DFT results

[DD-RSH-CAM] h-BN, point defect Sc_B (remark: less sure for a partly filled d or f shell): (+/0) level relative to the valence band maximum = 1.03 eV, (+/0) level's depth below the conduction band minimum = 5.70 eV, (0/-) level relative to the valence band maximum = 5.76 eV, (0/-) level's depth below the conduction band minimum = 0.97 eV
[r2SCAN ΔSCF] amorphous In-Ga-Zn oxide (In:Ga:Zn = 2:1:1), O atom (neighbours Ga at 1.83 Å (which has 4 O), Zn at 1.92 Å (4 O), Zn at 1.98 Å (3 O); 2.83 Å from the defect) at interstitial H (charge -1; as H on metal; nearest metals Zn at 1.6 Å, In at 2.0 Å, In at 2.4 Å, Zn at 2.8 Å and Ga at 3.7 Å) (remark: not checked against measurements; a learned potential made the glass; usually not the lowest form at this charge; includes a lasting rearrangement of the glass; without the cell's charged background, about 0.2 eV higher per unit of positive charge): XPS chemical shift ΔEb of the O 1s level relative to its mean in the defect-free film = -0.36 eV
[ωB97M-V/C-PCM//B3LYP-D4] the aqueous cleavage of the Si-N bond of Si(NH2)3-N(SiH3)2 (a cluster model of silicon nitride) by H3PO4, 3 further explicit waters, etchant at 1 mol/L, associative path (remark: this method missed its lab check): relative free energy ΔG of the adduct INT3 at 25 °C with the separated reactants as reference = 0.1 kJ/mol, Gibbs energy of the fourth transition state relative to the separated reactants (Si-O forms and H transfer, 25 °C) = 20.2 kJ/mol, relative Gibbs energy of intermediate 4 (adduct, 25 °C, separated reactants taken as zero) = -90.1 kJ/mol, TS5 Gibbs energy minus the sum of the isolated reactant Gibbs energies (2 H transfers, T = 25 °C) = -12.8 kJ/mol, ΔG for forming the fifth intermediate, an adduct, from the separate reactants at 25 °C = -19.8 kJ/mol, relative free energy of TS6 (Si-N scission, 25 °C, isolated reactants = 0) = -12.9 kJ/mol
[PBEsol on r2SCAN+rVV10 geometries] unsupported 6-cation-layer Hf0.5Zr0.5O2 (110) slab cleaved from the tetragonal P42/nmc phase, 2 NH3 adsorbed on each side of the slab per 26 Å² cell, Hf and Zr on alternating planes, indexed to a 3.6 × 3.6 × 5.2 Å bulk cell (remark: not checked against measurements; it may have no barrier to the lower form; sensitive to the arrangement of H; only metastable): size of the vacuum-level shift from one face to the other = 0.00 eV
[ωB97M-V//r2SCAN+rVV10 with a CCSD(T) cluster correction] amorphous SiO2 with 4.1×10¹⁴ OH/cm², reaction O-H* + Si2H6 → O-SiH3* + SiH4 (first ligand exchange), surface supercell of 1.45 nm² (remark: r2SCAN+rVV10 missed its lab check on barriers; one patch of a glass that a learned potential made): activation barrier relative to the adsorbed state = 2.07 eV, TS energy vs. separated reactants = 1.50 eV, reverse barrier from the adsorbed products = 3.03 eV, overall kinetic barrier for reaction and desorption (largest cumulative climb between any state and a later one) = 2.07 eV
[DFT-r2SCAN] YRh2Si2 in No. 139 (remark: not checked against measurements): percentage Y s character of the projected density of states at the Fermi level = 1 %, Y-p fraction of the projected DOS at the Fermi energy = 1 %, Y d contribution to the projected density of states at the Fermi level = 31 %, percentage Si s character of the projected density of states at the Fermi level = 2 %, Si-p fraction of the projected DOS at the Fermi energy = 22 %, Si d contribution to the projected density of states at the Fermi level = 2 %
[DFT-r2SCAN] W in Im-3m, Cr on W's site at the top of the slip by 1/2[11-1] on (112) (remark: not checked against measurements): ΔE_seg (site adjacent to the fault plane, nearest position, negative = segregation favored) = -0.262 eV
[DFT-r2SCAN] a-InGaZnO (In:Ga:Zn = 1:1:2), Zn atom (neighbours O at 1.82, 1.89 and 1.95 Å; nearest metal Zn at 2.68 Å; 3.0 Å from the defect) at an O vacancy (charge +2; the missing O was bonded to 2 In and 2 Zn; nearest metals Zn at 2.0 Å, In at 2.4 Å, In at 2.4 Å, Zn at 3.0 Å and Ga at 3.4 Å) (remark: not checked against measurements; a learned potential made the glass; includes a lasting rearrangement of the glass; without the cell's charged background, about 0.2 eV higher per unit of positive charge; with the core hole its sign may differ): initial-state Zn 1s core-level binding energy shift relative to the Zn average in the defect-free film = 0.93 eV, initial-state contribution to the Zn 1s binding energy shift, referenced to the same atom with no defect present = 1.53 eV
[r2SCAN+rVV10] amorphous InGaZnO4 with 6.9 OH per 100 Å² of surface, reaction O-H* + Hf(NMe2)4 → O-Hf(NMe2)3* + HNMe2 (Hf(NMe2)4 = tetrakis(dimethylamido)hafnium) at a full inhibitor layer of aniline (bound by aniline + OH* → C6H6N* + H2O; 4.3 per nm²), supercell area of 1.16 nm² (remark: not checked against measurements; may be too low, as electrons probably enter the slab's coarsely sampled conduction band; one patch of a glass that a learned potential made; the slab has a lower form): reaction energy from the separated reactants to the adsorbed products = 2.00 eV, overall reaction energy, separated reactants to separated products = 1.36 eV
[PBEsol ΔSCF on r2SCAN+rVV10 geometries] clean (0001) surface of ruthenium, Cl atom (bonded to Nb, and to Ru of the surface; one of 2 alike) of intact adsorbed NbCl5, adsorbed at an areal density of 0.99/nm² (remark: not checked against measurements): Cl 2p3/2 CLS w.r.t. Nb-bound Cl in NbCl5(g) (heavy-neighbour distance 2.32 Å, adsorbate-free surface WF added) = -1.43 eV
[DFT-PBEsol] Mn at the Σ5 (310)[001] symmetric tilt grain boundary in fcc Rh, one solute atom per 0.91 nm² (remark: only its sign in r2SCAN was checked against measurements): effect of solute on work of separation, per solute atom, Rice-Wang (positive = cohesion-enhancing, negative = embrittling), without solute rearrangement to other surface sites = -0.07 eV
[optB88-vdW//rev-vdW-DF2] reaction ScCpCl* → ScCl* + (Cp)* on Sc/Si-terminated ScSi(010) (axes c < a < b) (remark: the same calculation in rev-vdW-DF2 missed its lab check; the program warned about an electronic state; a much lower path may exist): forward barrier Ea,fwd, referenced to the adsorbed reactant = 1.49 eV
[r2SCAN+rVV10] bare platinum(111), inhibitor layer of butanethiol (bound by BuSH → C4H9S* + ½ H2), supercell area of 1.67 nm² (remark: this method missed its lab check on layers' densities and losses): ΔE per molecule added, θ = 4.2 → 4.8 nm⁻² = -0.76 eV, ΔE per molecule added, θ = 4.8 → 5.4 nm⁻² = -0.85 eV, ΔE per molecule added, θ = 5.4 → 6 nm⁻² = 0.07 eV
[LAK on r2SCAN geometries] amorphous In-Zn oxide (In:Zn = 1:1), In atom (bonded to 6 O at 2.11 to 2.34 Å), defect-free, quenched sample 4 (remark: such values missed their lab check, which had only other elements; a learned potential made the glass): ¹¹⁵In NQCC (C_Q) = -111 MHz
[r2SCAN+rVV10] single W atom on free-standing monolayer 1H-MoS2 with one S of the top layer substituted by O (remark: not checked against measurements; the atom pulls one of the sheet's from its place; a trap on the path costs more to leave; assumes that the spin changes freely): through-sheet diffusion barrier from above, starting at the landing site = 1.78 eV, energy barrier for penetration through the sheet from below, measured from the landing site = 3.65 eV
[DFT-PBEsol] cobalt substituted for copper at the (112)[1-10] symmetrical tilt grain boundary in theta-CuAl2, 1 solute atom per 0.83 nm² (remark: not checked against measurements): energy change on moving the solute from a substitutional site in bulk CuAl2 to the most stable segregation site = -0.52 eV
[DFT-r2SCAN] amorphous In-Ga-Zn oxide (In:Ga:Zn = 2:2:1), O atom (bonded to 1 In and 2 Ga; 1.72 Å from the defect) at interstitial H (charge +1; as a hydroxyl; nearest metals Ga at 2.4 Å, In at 2.5 Å, Ga at 2.7 Å, Ga at 2.8 Å and In at 3.2 Å) (remark: such values missed their lab check; a learned potential made the glass): ¹⁷O QCC (C_Q) = 3.66 MHz, electric-field-gradient (EFG) asymmetry η = 0.74
[RPBE+D4] interfacial Zr in the Cu(111)/two-layer graphene coincidence supercell, solute coverage of one atom per 0.66 nm², surface unit cells matched 12:13, relative rotation 16.1°, -1.5% and -1.5% strain on graphene (remark: the same calculation in r2SCAN missed its lab check; an idealized interface, with no sites tried inside the graphene): effect of solute on work of separation, per solute atom, Rice-Wang (positive = cohesion-enhancing, negative = embrittling), Cu-side fracture surface carrying the solute = 0.21 eV
[r2SCAN+rVV10] one Nb atom on free-standing monolayer h-BN with a six-atom hole (one ring) (remark: not checked against measurements; the atom falls into the opening, which then holds it; leaving the opening costs more): cross-layer diffusion barrier starting at the landing site = 0.00 eV
[r2SCAN-D4//PBE0-D3(BJ)] the gas-phase reaction SiF(OMe)3 → SiF(OMe)2 + OMe (remark: not checked against measurements): reaction enthalpy for bond cleavage at 298 K = 482.8 kJ/mol
[transition-state theory with Eckart tunneling on PBE0-D3(BJ)//ωB97X-D3(BJ)] gas-phase reaction WCl5 + C6H5OH → W(OC6H5)Cl4 + HCl, second reactant: a molecular model of a phenolic hydroxyl; surface modeled: an oxidised carbon mask, or a resist (remark: not checked against measurements; strong spin-orbit coupling is left out): log₁₀[k∞(100 °C)/(cm³ molec⁻¹ s⁻¹)] = -15.9, log₁₀[k∞(200 °C)/(cm³ molec⁻¹ s⁻¹)] = -15.8, log₁₀[k∞(300 °C)/(cm³ molec⁻¹ s⁻¹)] = -15.7, log₁₀[k∞(400 °C)/(cm³ molec⁻¹ s⁻¹)] = -15.6
[PBEsol on rescaled r2SCAN geometries] Mo in No. 229, free-standing (111) nanofilm (thickness 0.46 nm), number of atomic layers N = 5 (remark: not checked against measurements): energy per atom relative to the bulk crystal at 0 K = 1.407 eV/atom, energy relative to bulk, normalised to the nominal surface area (T = 0 K) = 3.32 J/m²
[PBEsol on rescaled r2SCAN geometries] NiAl in No. 221, free-standing (100) nanofilm (thickness 0.72 nm), thickness 5 atomic layers, two Al-terminated surfaces, plus an ordered top-side F adlayer, areal density 6.1 at./nm² (remark: this method missed its lab check on elements' work functions): average work function of the top and bottom surfaces = 4.89 eV
[DFT-r2SCAN] N on O's site in amorphous In-Ga-Zn oxide (In:Ga:Zn = 1:3:2), at an O site originally bonded to Ga at 1.85 Å, In at 2.09 Å, In at 2.09 Å (remark: a learned potential made the glass; not checked against measurements, and a related check on crystals missed; one site in one model): (+/-) level relative to the valence band maximum = 1.28 eV
[r2SCAN+rVV10] polar orthorhombic (Pca21) HfO2 with Gd on 12.5% of the cation sites and Nb on 12.5% of the cation sites, stress-free, one quasi-random Hf24Gd4Nb4O64 cell, uniform polarization reversal with oxygen crossing the cation planes, through Pbcm (remark: not checked against measurements): energy barrier for polarization reversal = 132.3 meV per formula unit, energy of the switched state referenced to the as-built state, dopants staying on the same sites = 0.9 meV per formula unit, switched charge density along c divided by two (Ps) = 67.1 μC/cm²
[B2GP-PLYP-D3(BJ)//ωB97X-D3(BJ)] gas-phase dissociative ionization e⁻ + Hacnac → CH3C(O)CHC(CH3)NH + CH3⁺ + 2 e⁻, parent molecule: 4-methylamino-3-penten-2-one (remark: this method's mean absolute error is over its lab check's limit): 0 K thermochemical threshold energy = 13.17 eV
[ωB97M-V//ωB97X-D3(BJ)] gaseous CCl3O, name: trichloromethoxy radical: adiabatic electron affinity (AEA) = 4.77 eV
[transition-state theory on ωB97M-V//r2SCAN+rVV10] a-Si3N4 slab terminated by NH2 (4.3 nm⁻²) and NH (4.3 nm⁻²), reaction N-H* + HfCp(NMe2)3 → N-Hf(C5H5)(NMe2)2* + HNMe2 (HfCp(NMe2)3 = (cyclopentadienyl)tris(dimethylamido)hafnium) at a full inhibitor layer of benzotriazole (bound by benzotriazole + NH2* → C6H4N3* + NH3; 3.4 per nm²), less one molecule per cell,, 1.16 nm² supercell, gas pressure 10 Pa (remark: not checked against measurements; its edge-sharing tetrahedra may be unusually reactive; one patch of a glass that a learned potential made; the slab has a lower form; with estimated vibrations): common logarithm of the net per-site reaction rate in s⁻¹ at 150 °C, competition from other reactions ignored = -12.1, common logarithm of the net per-site reaction rate in s⁻¹ at 250 °C, competition from other reactions ignored = -11.0, common logarithm of the net per-site reaction rate in s⁻¹ at 350 °C, competition from other reactions ignored = -10.2
[optB88-vdW//r2SCAN+rVV10] bare TiN(100) surface, reaction Mo(C6H6)2 → C12H11Mo* + H* (by C-H scission, on the surface's metal atoms) at a full inhibitor layer of aniline (bound by aniline → C6H6N* + ½ H2; 4.5 per nm²), supercell area of 1.78 nm² (remark: not checked against measurements; a spectator ligand has slipped on or left its metal): activation energy from the adsorbed state = 4.27 eV
[RPBE//rev-vdW-DF2] Cu(CH3C(O)CHC(CH2)O)(P(CH3)3)(ads) → Cu(P(CH3)3)(ads) + CH3C(O)CHC(CH2)O(ads) on Cu(111): forward barrier Ea,fwd, referenced to the adsorbed reactant = 0.44 eV
[a collision-limit estimate on ωB97M(2)//PBE0-D3(BJ)] gas-phase reaction CF3Cl → CF3 + Cl (remark: not checked against measurements): log10 of the upper-bound first-order rate constant (s⁻¹) in the high-pressure limit at 200 °C = -22.6, log10 of the upper-bound first-order rate constant (s⁻¹) in the high-pressure limit at 300 °C = -15.7, log10 of the upper-bound first-order rate constant (s⁻¹) in the high-pressure limit at 400 °C = -10.8
[PBEsol on r2SCAN+rVV10 geometries] a shorted capacitor of wurtzite AlN (0001) between W(111) electrodes, 8 cation planes thick, bcc W strained to fit the film, abrupt single-domain model (remark: the same calculation in HSE06 missed its lab check): Schottky barrier for electrons ΦBn (P away from the contact) = 2.28 eV, electron SBH at the interface on the head side of the polarization vector = 2.09 eV, Φp (P pointing away from the interface) = 1.93 eV, hole barrier Φh at the interface with positive bound polarization charge = 2.12 eV